Computed values

hexagonal FrAs$_{4}$O$_{6}$Cl (P6/mmm, hexagonal); r2SCAN+rVV10; Fr phonon band center 48 1/cm; As phonon band center 226 1/cm; O phonon band center 450 1/cm; Cl phonon band center 77 1/cm
rhombohedral CeRbS$_{2}$ (R$\bar{3}$m, rhombohedral); r2SCAN+rVV10; Rb phonon band center 82 1/cm; Ce phonon band center 113 1/cm; S phonon band center 199 1/cm